Calculated properties

Task: estimate the r2SCAN and r2SCAN+rVV10 result for YAlSe3 in Ama2, no. 40.
Answer: largest electro-optic tensor element rij 3.01 pm/V, largest EO figure of merit n³r 40.5 pm/V and maximum n³r/ε with ε along the applied field 3.90 pm/V

Task: estimate the r2SCAN and r2SCAN+rVV10 result for KYGeS4 in P2_1, no. 4.
Answer: largest electro-optic tensor element rij 3.70 pm/V, largest EO figure of merit n³r 38.8 pm/V and maximum n³r/ε with ε along the applied field 3.59 pm/V

Task: estimate the r2SCAN result for Aurivillius-phase SrBi2Ta2O9 in Cmc21.
Answer: largest electro-optic tensor element rij 19.6 pm/V, largest EO figure of merit n³r 235 pm/V and maximum n³r/ε with ε along the applied field 3.32 pm/V

Q: What does r2SCAN give for half-Heusler VCoSn?
A: The largest electro-optic tensor element rij is 2.46 pm/V, the largest EO figure of merit n³r is 356 pm/V, the maximum n³r/ε with ε along the applied field is 8.03 pm/V and the refractive index n is 5.247.

Task: estimate the r2SCAN result for natrolite (Na2Al2Si3O10·2H2O).
Answer: largest electro-optic tensor element rij 1.05 pm/V, largest EO figure of merit n³r 3.41 pm/V and maximum n³r/ε with ε along the applied field 0.72 pm/V

Q: What does r2SCAN give for β-calcium tetrahydroborate in P4_2/m, no. 84?
A: The largest electro-optic tensor element rij is 0.00 pm/V, the largest EO figure of merit n³r is 0.00 pm/V and the maximum n³r/ε with ε along the applied field is 0.00 pm/V.

Q: What does r2SCAN give for LiSrPO4 in P61?
A: The largest electro-optic tensor element rij is 1.10 pm/V, the largest EO figure of merit n³r is 4.69 pm/V and the maximum n³r/ε with ε along the applied field is 0.63 pm/V.

Task: estimate the r2SCAN and r2SCAN+rVV10 result for tellurium(IV) fluoride in P2_12_12_1, no. 19.
Answer: largest electro-optic tensor element rij 0.98 pm/V, largest EO figure of merit n³r 4.33 pm/V and maximum n³r/ε with ε along the applied field 0.61 pm/V